Simulation summary

Calculations on the reaction [C5H6O2]H* + Ru(EtCp)2 → [C5H6O2]Ru(EtCp)* + EtCpH (Ru(EtCp)2 = bis(ethylcyclopentadienyl)ruthenium) at a full inhibitor layer of acetylacetone (enol) (bound by Hacac → C5H7O2* + ½ H2; 2.5 per nm²) on bare Ru(0001) (1.57 nm² cell) with optB88-vdW//r2SCAN+rVV10 (remark: not checked against measurements) yield a saddle-point energy relative to the isolated reactants of 1.58 eV, an activation barrier relative to the adsorbed state of 2.74 eV, a reaction energy from the separated reactants to the adsorbed products of 0.46 eV and a ΔE, separated reactants → separated products of 1.96 eV.

With ωB97M-V//r2SCAN+rVV10, we obtain for the reaction pyrrole → NC4H4* + H* (by N-H scission) on a-Al2O3 (7.2 OH/nm²) (1.11 nm² cell) (remark: r2SCAN+rVV10 missed its lab check on barriers; one patch of a glass that a learned potential made; the slab has a lower form) a saddle-point energy relative to the isolated reactants of 0.27 eV.